DFT results

We ran CHGNet 0.3.0 (machine-learned potential) on Ba2Sc2O5 [P4/mmm] (at 6 GPa) (remark: without LO-TO splitting) and found that its top zone-centre optical mode is 691 cm-1.